Ta3Co4B7 (Cmcm) was studied in r2SCAN meta-GGA, where its mean Bader charge (Ta) equals 1.67 e, its mean Bader charge (Co) equals -0.09 e and its mean Bader charge (B) equals -0.67 e.

Within r2SCAN meta-GGA, PdGaTeO6 (C2/c) is found to have a sizes of spin moments (with spin-orbit coupling, Pd) of 0.62 μB and a net spin moment (with spin-orbit coupling) of 1.00 μB per formula unit.

CeNiB4 (I4/mmm) was studied in r2SCAN meta-GGA, where its mean Bader charge (Ce) equals 1.68 e, its mean Bader charge (Ni) equals -0.06 e and its mean Bader charge (B) equals -0.40 e.

Sc2RuAl (P4/mmm) was studied in r2SCAN meta-GGA, where its electrons per atom (filled shells, Sc 3d) equals 1.8, its band centre from the Fermi level (filled shells, Sc 3d) equals -1.89 eV, its electrons per atom (filled shells, Ru 4d) equals 7.5, its band centre from the Fermi level (filled shells, Ru 4d) equals -2.08 eV, its electrons per atom (filled shells, Al 3p) equals 2.5 and its band centre from the Fermi level (filled shells, Al 3p) equals -2.28 eV.

Cs2Rb3AtO6 (C2/m) was studied in r²SCAN shifted to the HSE06 gap, where its calculated onset above band gap equals 0.42 eV, its onset of direct absorption at 10 per μm equals 3.57 eV, its direct absorption at 589 nm equals 0.00 per μm and its efficiency of an ideal solar cell 0.5 μm thick by direct absorption equals 4.3 %.

C5H8N4OS (P21/c) was studied in r²SCAN+rVV10, where its electron mass (at 11° from a) equals 4.3 m_e, its electron mass (along b) equals 7.0 m_e and its electron mass (at 11° from the normal to the ab plane) equals 11 m_e.

La2Rh (Cmcm) was studied in r2SCAN meta-GGA, where its electrons per atom (filled shells, La 5d) equals 2.1, its band centre from the Fermi level (filled shells, La 5d) equals -1.71 eV, its electrons per atom (filled shells, La 4f) equals 0.2, its band centre from the Fermi level (filled shells, La 4f) equals -1.85 eV, its electrons per atom (filled shells, Rh 4d) equals 8.3 and its band centre from the Fermi level (filled shells, Rh 4d) equals -2.58 eV.

BaCe2ZnS5 (I4/mcm) was studied in r2SCAN meta-GGA, where its elastic constant (C11) equals 102 GPa, its elastic constant (C12) equals 42.2 GPa, its elastic constant (C13) equals 38.9 GPa, its elastic constant (C33) equals 117 GPa, its elastic constant (C44) equals 37.6 GPa and its elastic constant (C66) equals 37.9 GPa.

Within r²SCAN+rVV10, Y6IrAs2 (P-62m) is found to have a mean Bader basin volume (Y) of 18.8 Å³, a mean Bader basin volume (Ir) of 40.2 Å³ and a mean Bader basin volume (As) of 35.0 Å³.

La3Fe2 (C2/m) was studied in r2SCAN meta-GGA, where its elastic constant (C46) equals -2.5 GPa.

KLiSe (P4/nmm) was studied in r2SCAN meta-GGA, where its electrons per atom (filled shells, K 3p) equals 6.0, its band centre from the valence band top (filled shells, K 3p) equals -13.46 eV, its electrons per atom (filled shells, Se 4p) equals 5.4 and its band centre from the valence band top (filled shells, Se 4p) equals -0.98 eV.

BiPuCl6 (R-3) was studied in r²SCAN+rVV10 shifted to the HSE06 gap, where its onset of direct absorption at 1 per μm equals 3.78 eV, its calculated onset above band gap equals 0.50 eV, its onset of direct absorption at 10 per μm equals 5.24 eV, its direct absorption at 589 nm equals 0.00 per μm and its efficiency of an ideal solar cell 0.5 μm thick by direct absorption equals 0.4 %.